First-principles data

TiNbRu2 (space group P4/mmm), gold at the ruthenium position, 1 in 16 by PBEsol (remark: doubtful: the result may have an error that comes from the set-up or the analysis) → average distance from the impurity site to the 8 nearest atoms 2.728 Å
PtSn4 (space group Ccce), Pd substituting for Pt, 25% Pd by PBE → average distance from the impurity site to the 8 nearest atoms 2.835 Å